Computed values

Crystal, Symmetry, Functional, Mean atomic volume [A^3/atom]
K2Ta3Se6, "P-62m, No. 189", DFT (PBE), 24.7